r2SCAN+rVV10 gives K2Au2UTe4 [C2/m] an effective mass of electrons of 6.40 m_e.
HSE06 hybrid DFT gives Li2PoBr6 [P-31m, No. 162] a calculated E_gap of 3.5 eV.